DFT results

## IrF6 in solid form, molecular crystal, orthorhombic, sp. gr. Pnma, 4 f.u. per unit cell
r2SCAN-D4//rev-vdW-DF2 results
remark: the same calculation in rev-vdW-DF2 missed its lab check on differences between like compounds
magnitude of the static lattice energy (vibrations neglected): 44.1 kJ mol⁻¹
enthalpy of sublimation at 298 K: 39.1 kJ mol⁻¹
D4 contribution to ΔE_sub (static): 21.7 kJ mol⁻¹

## Co [Fm-3m], suspended (111)-oriented film, 1 nm in thickness,, 5 monolayers
RPBE on rescaled PBEsol geometries results
remark: a lower magnetic state may have been missed
largest atomic moment, m_max: 1.78 μ_B
minimum atomic magnetic moment m_min (negative when opposite to the largest moment): 1.71 μ_B
net magnetic moment per 5-atom cell (sum of atomic moments): 8.71 μ_B